When the gas-phase reaction Zr(OMe)4(NHMe2) → Zr(OMe)4 + HNMe2 is calculated with ωB97M-V//PBE0-D3(BJ) (remark: not checked against measurements), the G(products) − G(reactants) at 500 K and 1 bar is -7 kJ/mol and the G(products) − G(reactants) at 700 K and 1 bar is -38 kJ/mol.